Crystal  System  Method  Remark  Stable defect charge at EF − EV = 0, with EV that of GaN [e]  Stable charge q at the GaN conduction-band edge Fermi level position [e]
C_N defect close to the pseudomorphic Al0.25Ga0.75N-on-GaN(0001) interface  3.6 Å into the Al0.25Ga0.75N from interface 1, the Ga face, (0001), of GaN against Al0.25Ga0.75N  r2SCAN  one site in one model; shallow levels aren't counted  0.00  -1
an N vacancy near the interface of Si3N4 on the polar faces of GaN  0.8 Å into the GaN from interface 2, the N face, (000-1), of GaN against Si3N4, at a site bonded to 3 Ga + 1 Si  r2SCAN  one site in one model; shallow levels aren't counted  1  -1
O_i at the SiO2/GaN interface for both polarities of GaN  6.2 Å into the amorphous SiO2 from interface 1, the Ga face, (0001), of GaN against SiO2, bonded to 1 O + 1 Si at charge +1, bonded to 1 Ga + 1 Si at charge -2  HSE06  one site in one model; shallow levels aren't counted; its depth differs with its charge  1  -2
carbon on the nitrogen site near the Al2O3/GaN(0001) interface  d = 6.1 Å into GaN, interface 2: N-polar GaN(000-1)/Al2O3  r2SCAN  one site in one model; shallow levels aren't counted  0.00  -1